Calculated properties

We ran PBEsol on r2SCAN geometries on the recoil ejection of F from the surface of initially bare Si(100), with buckled dimers (p(2×2)), then modified (added F: 6.8 per nm²) (kick along the outward normal to the F atom, which has 1 F-Si bond to the surface and is outermost, 1.18 nm² cell at 0 K) (remark: the same calculation in r2SCAN missed its lab check on differences between elements' cohesive energies) and found that its energy required to fully detach neutral F without re-optimisation of any atomic positions is 6.09 eV.